Computed values

(100)-oriented ZrIn2Al surface [I4/mmm, No. 139], 10.3 Å film by HISS (remark: doubtful: it includes the strain energy of another functional's geometry) -> surface energy per unit area 1.50 J/m²
Ge2Sb4S3Te5 [Cm, No. 8], point defect P_S (site 1 of 3), 1 in 9 by r2SCAN (remark: doubtful: it includes the strain energy of another functional's geometry) -> substitution energy E_sub 0.72 eV